DFT results

baddeleyite-type HfO2, W substitutional on Hf (W_Hf), charge -1, spin 3/2, about C1 symmetry, nucleus: Hf with 7 O at 2.02 to 2.26 Å, 3.35 Å from the atom with the most spin | r2SCAN on HSE06 geometries (remark: hardly checked against measurements for such a metal; the isotropic part lacks core polarization) | isotropic ¹⁷⁷Hf hyperfine coupling a 4.81 MHz | axial ¹⁷⁷Hf hyperfine coupling b (A∥ = a + 2b) -0.22 MHz